First-principles data

We ran r²SCAN on a Zn atom (bonded to 4 O; 3.11 Å from the defect) at an O vacancy holding two H (charge +2; as one H on metal and a hydroxyl; the missing O was bonded to 2 In and 2 Zn; nearest metals Zn at 1.7 Å, Zn at 1.9 Å, In at 2.9 Å, In at 3.4 Å and Ga at 3.5 Å) in amorphous InGaZnO4 generated with a cooling rate of 270 K/ps (remark: such values missed their lab check; a learned potential made the glass; includes a lasting rearrangement of the glass) and found that its zinc-67 quadrupolar coupling C_Q is 32.1 MHz and its η_Q is 0.21.